{"formula": "PbHgI4", "sg": "Cm", "xc": "optB86b-vdW", "calculated smallest valence-to-conduction band separation at the same k-point [eV]": 1.28}